Simulation summary

r²SCAN+rVV10, with independent particles predicts that La4Pd3Te in P63/mmc has a film k at 365 nm of 1.99 and a thin-film refractive index (n) at λ = 365 nm of 2.44.
r²SCAN, with independent particles predicts that orthorhombic Y4GeTe3 in Cmmm has a film k at 365 nm of 1.17 and a thin-film refractive index (n) at λ = 365 nm of 2.71.
r²SCAN with the gap of HSE06, with independent particles predicts that KAsO3 in P-1 has a film k at 365 nm of 0.00 and a thin-film refractive index (n) at λ = 365 nm of 1.65.
r²SCAN, with independent particles gives cubic RhAu7 in Fm-3m a film k at 365 nm of 2.26 and a thin-film refractive index (n) at λ = 365 nm of 1.54.
r²SCAN, with independent particles predicts that Sc4GeSe3 in I4/mmm has a film k at 365 nm of 1.63 and a thin-film refractive index (n) at λ = 365 nm of 2.27.
r²SCAN, with independent particles gives monoclinic MnAuSe4 in P2/m a film k at 365 nm of 1.88 and a thin-film refractive index (n) at λ = 365 nm of 2.51.
r²SCAN, with independent particles gives HfTi4N4 in C2/m a film k at 365 nm of 2.04 and a thin-film refractive index (n) at λ = 365 nm of 1.30.
r²SCAN, with independent particles predicts that monoclinic CrCoSi2 in P21 has a film k at 365 nm of 2.01 and a thin-film refractive index (n) at λ = 365 nm of 3.11.
r²SCAN, with independent particles gives monoclinic Ni5Cu6 in C2/m a film k at 365 nm of 2.71 and a thin-film refractive index (n) at λ = 365 nm of 1.63.
r²SCAN, with independent particles gives Sr2GaIrO6 in C2/m a film k at 365 nm of 0.49 and a thin-film refractive index (n) at λ = 365 nm of 1.88.
r²SCAN+U with the gap of HSE06, with independent particles gives monoclinic Cu2VO3(AsO4) in Cm a film k at 365 nm of 0.00 and a thin-film refractive index (n) at λ = 365 nm of 2.25.
r²SCAN, with independent particles gives rhombohedral Sc8ZrN6 in R-3 a film k at 365 nm of 0.89 and a thin-film refractive index (n) at λ = 365 nm of 1.77.